Simulation summary

When Cu6Sr2Ge2P3 (I4/mmm, no. 139) is calculated with r²SCAN, the shortest Cu–P bond length is 2.42 Å, the shortest Cu–Ge bond length is 2.44 Å and the shortest Sr–P bond length is 3.15 Å. When Fe4CuAl5 (P4/mmm) is calculated with r²SCAN, the Fe 3d PDOS per atom integrated over occupied states is 7.0, the centroid of the occupied Fe 3d PDOS (EF = 0) is -2.19 eV, the Cu 3d PDOS per atom integrated over occupied states is 9.7, the centroid of the occupied Cu 3d PDOS (EF = 0) is -4.10 eV, the Al 3p PDOS per atom integrated over occupied states is 2.4 and the centroid of the occupied Al 3p PDOS (EF = 0) is -4.20 eV. When Ga3AgY (I-4m2, no. 119) is calculated with r²SCAN, the Y 4d PDOS per atom integrated over occupied states is 2.1, the centroid of the occupied Y 4d PDOS (EF = 0) is -2.42 eV, the Ag 4d PDOS per atom integrated over occupied states is 9.7, the centroid of the occupied Ag 4d PDOS (EF = 0) is -5.71 eV, the Ga 4s PDOS per atom integrated over occupied states is 1.0 and the centroid of the occupied Ga 4s PDOS (EF = 0) is -7.40 eV. When Ga2Mn6C (P4/mmm, no. 123) is calculated with r²SCAN (remark: metallic, and in good metals electrons carry most of the heat), the bulk/shear modulus ratio is 1.50, the longitudinal sound velocity is 5.32 km s⁻¹, the transverse elastic wave velocity vt is 3.16 km s⁻¹, the average speed of sound is 3.50 km s⁻¹, the Debye temperature (ΘD) is 440 K and the minimum lattice contribution to the thermal conductivity is 1.2 W m⁻¹ K⁻¹. When Al2La4S (C2/m, no. 12) is calculated with r²SCAN, the Bader partial charge averaged over La sites is 1.12 e, the Bader partial charge averaged over Al sites is -1.46 e and the Bader partial charge averaged over S sites is -1.55 e. When PaAuBa2S5 (Cmc21, no. 36) is calculated with r²SCAN+rVV10, the mean atoms-in-molecules (AIM) basin volume for Ba is 26.0 Å³, the mean atoms-in-molecules (AIM) basin volume for Au is 24.1 Å³, the mean atoms-in-molecules (AIM) basin volume for Pa is 18.9 Å³ and the mean atoms-in-molecules (AIM) basin volume for S is 27.8 Å³. We ran HSE06 on ZrLaKO4 (P-421m, no. 113) and found that its computed Eg^dir is 5.26 eV and its computed band-gap energy (incl. SOC) is 5.22 eV. We ran r²SCAN+rVV10 on C7H13CoN12 (P-1, no. 2) and found that its enthalpy of formation is 0.04 eV per atom. When Pt2CuK2O6 (C2/m, no. 12) is calculated with r²SCAN+U, the shortest Cu–O bond length is 1.99 Å, the shortest Pt–O bond length is 2.03 Å and the shortest K–O bond length is 2.66 Å. When C8H8N4O2 (P-1, no. 2) is calculated with r²SCAN with spin–orbit coupling, the spin-splitting energy ΔE (VB) is 0.00 meV, the valence-band spin-splitting constant is 0.00 eV Å, the CB spin splitting is 0.00 meV and the CB spin-splitting coefficient α is 0.00 eV Å. When V5MnI12 (C2/m, no. 12) is calculated with r²SCAN+U+rVV10, the magnetic moment per atom is 1.11 μ_B/atom. When InScZnF6 (P312, no. 149) is calculated with r²SCAN, the In 5p PDOS per atom integrated over occupied states is 0.3, the occupied In 5p band centre relative to the VBM is -4.33 eV, the F 2p PDOS per atom integrated over occupied states is 5.6 and the occupied F 2p band centre relative to the VBM is -4.23 eV. We ran r²SCAN on Y2CoSi3 (P6/mmm) and found that its incompressibility is 111 GPa. When La5Si3C (P63/mcm) is calculated with r²SCAN, the L* (CIELAB colour) is 74, the a* (CIELAB colour) is -1, the CIELAB b* (+ yellow, − blue) is 1 and the metric chroma C*ab is 1. When In2Zn2Sr (I4/mmm, no. 139) is calculated with r²SCAN, the EFG Vzz (Sr) is 2.58 ×10²¹ V/m², the EFG asymmetry parameter η at the Sr site is 0.00, the abs(CQ) for Sr is 19.0 MHz, the maximum strontium nuclear quadrupole resonance (NQR) frequency is 3.17 MHz, the EFG Vzz (Zn) is -2.34 ×10²¹ V/m² and the EFG asymmetry parameter η at the Zn site is 0.00. We ran r²SCAN on Ba3Sr2InAl5 (P-6m2) and found that its volume per atom is 31.9 Å3/atom. We ran r²SCAN+rVV10 on Sr2ZnSbAs (P21/m) and found that its shear modulus G is 18.4 GPa, its Young's modulus (Y) is 47.1 GPa, its Poisson's ratio is 0.28, its density is 4.74 g/cm3, its B is 34.4 GPa and its A^U is 2.0. When Sn2ZnMg2Y (Pmc21, no. 26) is calculated with r²SCAN, the resistivity–mean free path product along the worst axis is 37.2 ×10⁻¹⁶ Ω m². When InVO4 (I41/amd) is calculated with r²SCAN, the energy spacing of the two uppermost valence bands is 0.19 eV. We ran r²SCAN on Mo4ZrSc (F-43m, no. 216) and found that its N(EF) is 0.73 per eV per atom. When UBe2CsF8 (R32, no. 155) is calculated with r²SCAN+U, the unsigned on-site spin magnetic moment (U, w/ SOC) is 2.38 μ_B and the net μ_spin (SOC) is 2.90 μB per formula unit. When CuNa2P4O12 (C2/c, no. 15) is calculated with r²SCAN, the hole mass along an axis tilted 9° from [101] is 42 m_0. We ran r²SCAN+rVV10 on BaSbS2F (P-1, no. 2) and found that its enthalpy of formation is -2.00 eV per atom. We ran r²SCAN on Sc2PdGe2 (P4/mbm) and found that its abs(CQ) for Pd is 63.7 MHz, its maximum palladium nuclear quadrupole resonance (NQR) frequency is 19.1 MHz, its EFG Vzz (Ge) is -10.8 ×10²¹ V/m², its EFG asymmetry parameter η at the Ge site is 0.44, its abs(CQ) for Ge is 51.3 MHz and its maximum germanium nuclear quadrupole resonance (NQR) frequency is 8.41 MHz. We ran r²SCAN on Au3Cu2Ti (P4/mmm, no. 123) and found that its ħω_p is 5.86 eV, its rms Fermi velocity ⟨v_F²⟩^(1/2) is 6.62 ×10⁵ m/s, its bulk resistivity × electron mean free path is 10.1 ×10⁻¹⁶ Ω m², its ħω_p,min is 5.03 eV, its ħω_p (max) is 6.23 eV and its ρλ product along the best axis is 9.06 ×10⁻¹⁶ Ω m². When InAuBaGe2 (I4mm, no. 107) is calculated with r²SCAN, the unscreened plasma energy of the conduction electrons is 5.41 eV, the lowest principal unscreened plasma frequency is 4.03 eV, the lowest volume plasmon energy Ep is 11.20 eV, the Q_LSP (−ε′/ε″) at 633 nm is 0.11, the absorptance averaged over the solar spectrum in the opaque limit is 38 % and the visible light transmittance of a 10 nm film is 33 %. When WCa2SrN4 (Pbca, no. 61) is calculated with r²SCAN, the electron effective mass m* is 1.50 m_0. When C8H12F6N3P (P-1, no. 2) is calculated with r²SCAN+rVV10, the N 2p PDOS per atom integrated over occupied states is 3.2, the occupied N 2p band centre relative to the VBM is -4.01 eV, the F 2p PDOS per atom integrated over occupied states is 5.6 and the occupied F 2p band centre relative to the VBM is -4.29 eV. When Ta2CuF12 (P-1, no. 2) is calculated with r²SCAN+U+rVV10, the spontaneous magnetization is 0.060 T. When GdTbCl6 (C2) is calculated with r²SCAN+rVV10, the volume per atom is 30.5 Å3/atom. We ran r²SCAN+U shifted to the HSE06 gap on Ta2FeZn2O8 (C2/c, no. 15) and found that its n (λ = 589 nm, E at 27° to a) is 2.15, its nb(589 nm) is 2.16 and its refractive index at 589 nm at 28° to the c axis is 2.19. When Sn6CuY2 (Cmmm, no. 65) is calculated with r²SCAN, the unscreened plasma energy of the conduction electrons is 4.46 eV, the lowest principal unscreened plasma frequency is 2.77 eV, the lowest volume plasmon energy Ep is 13.91 eV, the Q_LSP (−ε′/ε″) at 633 nm is 0.32, the absorptance averaged over the solar spectrum in the opaque limit is 33 % and the visible light transmittance of a 10 nm film is 18 %.